Simulation summary

Calculations on the ordered PbSe0.5S0.5 (10-14) surface (#166) with r²SCAN+rVV10 yield an ionisation energy of 4.52 eV.